formula	symmetry	system	method	remark	bulk modulus B [GPa]	measured
ZrPd2RuSi4	Pm	-	MACE-MPA-0 (machine-learned potential)	-	134	-
ZrCo7	P-6m2	fixed TiCo7 cell	PBEsol	-	270	-
FeRh2Pt3	P3m1	-	MACE-MPA-0 (machine-learned potential)	-	234	-
Rh4CuNiAl6	C2/m	-	HSE06	-	187	-
YAg2Ga2	I4/mmm	fixed YAg2Si2 cell	PET-OMAD-S (machine-learned potential)	-	120	-
Sc3Ga	Pm-3m	-	vdW-DF-cx	-	67	-
TaNiGa	Cmcm	-	SevenNet-l3i5 (machine-learned potential)	-	178	-
Y2CN2O2	P6_3/mmc	-	MACE-MPA-0 (machine-learned potential)	-	120	-
Ag9Pd	P4/m	-	SevenNet-0 (machine-learned potential)	-	95	-
MgAt2	I-42d	-	PET-MAD-S 1.6 (machine-learned potential)	doubtful: it relaxed to a cell whose proportions differ from the given one's by over 8%	10	-
Zr2VAl3	R-3m	ferromagnetic configuration	PBEsol	-	127	-
In2BiAs	P-4m2	-	r2SCAN	-	45	-
W2MnPtNi2	P4mm	-	r2SCAN	not the ground state	239	-
AgGa4AlSe8	P-42m	fixed AgIn4AlSe8 cell	MACE-MPA-0+D3(BJ) (machine-learned potential)	-	18	-
CsZnCoH6	P312	-	r2SCAN	-	39	-
Hf4Ni3	P6/mmm	-	PBEsol	-	155	-
Ba2Cu2Cd2Te5	C2/m	-	SevenNet-0 (machine-learned potential)	-	31	-
Mg4PdCu3	P4/mmm	-	HSE06	-	73	-
ZrTi2NbN4	R3m	-	SevenNet-0 (machine-learned potential)	-	268	-
La4BiAs2Te	P2/m	-	PBEsol	-	64	-
BaGeO3	R-3m	on the lattice of BaSiO3	PBEsol	-	197	-
FePd3Cu	Cmcm	-	MACE-MPA-0 (machine-learned potential)	-	162	-
TaAg3	Fm-3m	-	EAM (force field)	-	115	-
Co2FeSi	Fm-3m	-	PBEsol	-	230	-
Ti	Im-3m	-	PET-OMat-S (machine-learned potential)	doubtful: the cell is unstable against strain in DFT	94	bulk modulus 89.6 GPa (β, adiabatic, just above the α-β transformation temperature)
Sc4SbTe3	Pmm2	-	MACE-MPA-0 (machine-learned potential)	-	64	-
CoAg6	R-3m	-	MACE-MPA-0 (machine-learned potential)	-	92	-
Ga4C2SSe	I-4	-	PET-OMat-S+D3(BJ) (machine-learned potential)	-	102	-
Mn2GeSe4	I-42m	-	PBEsol	-	28	-
Sc5AsTe4	Immm	-	r2SCAN	-	69	-
AsBi	C2/m	-	SevenNet-0 (machine-learned potential)	-	33	-
Sr2IrZn	P2_1/m	-	PET-OMat-S (machine-learned potential)	-	34	-